SiSO [I2₁2₁2₁, orthorhombic] by GGA-PBEsol → volume 18.3 Å³ per atom
iron aluminum germanide Fe₆AlGe [P4/mmm, tetragonal] by BEEF-vdW → density of states within about 0.2 eV of the Fermi energy 0.482 states/eV per atom, electron spin polarization in an energy window around E_F -61.24 %, max. atomic spin moment m_s 2.348 Bohr magnetons
LaYSbC₂ [I4mm, tetragonal], on the lattice of LaYSbO2 by GGA-PBEsol → density of states within about 0.2 eV of the Fermi energy 0.888 states/eV per atom, unscreened plasma energy averaged over polarisation directions 4.075 eV, ab-plane unscreened plasma frequency 4.371 eV, ħω_p,c 3.410 eV, ρ_0λ averaged over transport directions 11.47 10⁻¹⁶ Ω m², in-plane ρλ product 10.08 10⁻¹⁶ Ω m²
half-Heusler HfRhAs by GGA-PBEsol → effective mass of electrons 0.18 m_0
ordered In₀.₁₂₅Ga₀.₈₇₅Sb [F4̄3m, cubic] by r²SCAN → maximum zone-centre phonon frequency ω_max of the modelled cell 218.2 cm⁻¹, mixing energy relative to InSb and GaSb in the F4̄3m structure 11.37 meV per atom
manganese yttrium bismuth oxide Mn₂YBiO₆ [R3, rhombohedral], on the lattice of Mg2YBiO6 by r²SCAN (remark: without LO-TO splitting) → maximum zone-center phonon frequency (no LO-TO splitting) 512 cm⁻¹
K₂AuBr₂Cl₂ [Cmmm, orthorhombic] by r²SCAN → a-axis length 9.857 Å, lattice parameter b 10.78 Å, c lattice constant 4.165 Å, mass density 3.795 g/cm^3, ⟨d_NN⟩ 2.705 Å, d_min(K–first shell) 3.237 Å
RbSiH₂ [C2, monoclinic], +1% biaxial strain in the (100) plane by HSE → calculated band-gap energy 2.89 eV
zirconium copper arsenide Zr₂CuAs₄ [P4̄m2, tetragonal], +1.5% biaxial strain in the (001) plane by MACE-MPA-0 (machine-learned potential) → lowest optical-branch frequency at the BZ center (negative for an imaginary mode) 83.75 cm⁻¹
ordered PbSnS₀.₅Se₁.₅ [Pmm2, orthorhombic], +1.5% uniaxial strain along [010] by PET-OMat-S (machine-learned potential) → lowest optical-branch frequency at the BZ center (negative for an imaginary mode) -97.85 cm⁻¹
Si6GeCSn4 [C2], +2.4% biaxial strain in the (001) plane, other dimensions held by OFR2 → density of states within about 0.4 eV of the Fermi energy 0.138 states/eV per atom
Cd₂Be₃STe₄ [R3m, rhombohedral] by r2SCAN0 → calculated E_g^dir 2.271 eV
aluminium sulfide [C2/m, monoclinic], -1% biaxial strain in the (001) plane by r2SCAN+D3(BJ) → volume 22.0 Å³ per atom
rubidium lutetium oxide RbLuO₂ [P6₃/mmc, hexagonal] by PET-OMAD-S (machine-learned potential) → single-crystal elastic constant C44 57.72 GPa, ν_H 0.273, polycrystalline longitudinal sound velocity 4.727 km s⁻¹, polycrystalline shear wave velocity 2.643 km s⁻¹, θ_D^el 348.2 K
vanadium nitride V₃N [P6₃22, hexagonal], on the lattice of W3N by PBEsol+DMFT → calculated band-gap energy 0.00 eV [experiment: unstrained V3N (phase not stated): band gap = 0 eV (metallic, no gap)]
intermetallic NiAgAl₄ [P4/mmm, tetragonal] by MACE-MPA-0 (machine-learned potential) → single-crystal elastic constant C44 53.42 GPa, ν_H 0.309, polycrystalline longitudinal sound velocity 5.771 km s⁻¹, polycrystalline shear wave velocity 3.036 km s⁻¹, θ_D^el 392.8 K